Simulation summary

formula; symmetry; case; theory; remark; Sc 2p EB(defective) − EB(pristine) in the initial-state picture for an atom 3.9 Å from the defect centre [eV]; Sc 2p EB(defective) − EB(pristine) in the initial-state picture for an atom 4.3 Å from the defect centre [eV]; Sc 2p EB(defective) − EB(pristine) in the initial-state picture for an atom 4.7 Å from the defect centre [eV]; Sc 2p EB(defective) − EB(pristine) in the initial-state picture for an atom 5.0 Å from the defect centre [eV]
cubic Sc2O3; Ia-3; F on O's site next to F on O's site, charge -2; DFT-r2SCAN; such values missed their lab check, which had only other elements; -1.38; -1.06; -0.58; -0.99